At the r2SCAN with HSE06's shift level, amorphous Sb25Ga14Te61 (remark: a learned potential made the glass; this method failed a lab check: Tauc gap, between like materials) shows a calculated Tauc optical gap of 0.872 eV.

At the r2SCAN with HSE06's shift level, amorphous SiAlBOx (Si:Al:B = 50:31:19) (remark: a learned potential made the glass) shows a calculated Tauc optical gap of 6.88 eV and a n at 633 nm of 1.511.

At the r2SCAN with HSE06's shift level, amorphous SiYBOx (Si:Y:B = 50:32:18) (remark: a learned potential made the glass) shows a calculated Tauc optical gap of 6.58 eV and a n at 633 nm of 1.665.

According to r2SCAN with HSE06's shift, amorphous Hf-Zr-O-N (cation ratio Hf:Zr = 50:50, N/(N+O) = 0.25) (remark: a learned potential made the glass) has a calculated Tauc optical gap of 3.68 eV and a n at 633 nm of 2.353.

According to r2SCAN with HSE06's shift, amorphous Zr50Si37Y13 oxide (remark: a learned potential made the glass) has a calculated Tauc optical gap of 5.39 eV and a n at 633 nm of 1.917.

At the r2SCAN with HSE06's shift level, amorphous ZnSnWOx (Zn:Sn:W = 56:24:20) (remark: a learned potential made the glass) shows a calculated Tauc optical gap of 3.52 eV and a n at 633 nm of 2.000.

According to r2SCAN with HSE06's shift, amorphous Ge44Se56 (remark: a learned potential made the glass; this method failed a lab check: Tauc gap, between like materials) has a calculated Tauc optical gap of 1.14 eV.

According to r2SCAN with HSE06's shift, amorphous Si85P15 oxide (remark: a learned potential made the glass) has a calculated Tauc optical gap of 7.95 eV and a n at 633 nm of 1.483.

According to r2SCAN with HSE06's shift, amorphous ZrTaOx (Zr:Ta = 62:38) (remark: a learned potential made the glass) has a calculated Tauc optical gap of 4.76 eV and a n at 633 nm of 2.187.

At the r2SCAN with HSE06's shift level, amorphous Hf50Si29La21 oxide (remark: a learned potential made the glass) shows a calculated Tauc optical gap of 5.81 eV and a n at 633 nm of 1.913.

At the r2SCAN with HSE06's shift level, amorphous SiMgAlOx (Si:Mg:Al = 56:32:12) (remark: a learned potential made the glass) shows a calculated Tauc optical gap of 6.00 eV and a n at 633 nm of 1.566.

According to r2SCAN with HSE06's shift, amorphous Al-Y-Ca-O-N (cation ratio Al:Y:Ca = 64:24:12, N/(N+O) = 0.17) (remark: a learned potential made the glass) has a calculated Tauc optical gap of 4.62 eV and a n at 633 nm of 1.838.

At the r2SCAN with HSE06's shift level, amorphous ZrSrOx (Zr:Sr = 63:37) (remark: a learned potential made the glass) shows a calculated Tauc optical gap of 5.22 eV and a n at 633 nm of 1.999.

According to r2SCAN with HSE06's shift, amorphous Si50Ge12Se38 (remark: a learned potential made the glass; this method failed a lab check: Tauc gap, between like materials) has a calculated Tauc optical gap of 1.52 eV.

According to r2SCAN with HSE06's shift, amorphous Zr69Sc31 oxide (remark: a learned potential made the glass) has a calculated Tauc optical gap of 5.19 eV and a n at 633 nm of 2.145.

According to r2SCAN with HSE06's shift, amorphous Si-Al-O-N (cation ratio Si:Al = 64:36, N/(N+O) = 0.55) (remark: a learned potential made the glass) has a calculated Tauc optical gap of 4.79 eV and a n at 633 nm of 1.863.